{"compound": "bare TiN(100) slab", "system": "reaction [C6H5S]* + MoCl5 → Cl* + [C6H5S]MoCl4* at a full inhibitor layer of benzenethiol (bound by PhSH → C6H5S* + ½ H2; 2.8 per nm²), 1.78 nm² periodic slab, gas held at 10 Pa", "method": "transition-state theory on r2SCAN+rVV10", "remark": "not checked against measurements; from a constrained structure, not a true saddle; no saddle was found; with estimated vibrations", "log10 of the site-normalized forward reaction rate in s⁻¹ at 400 °C, treating the reaction as irreversible": 4.1}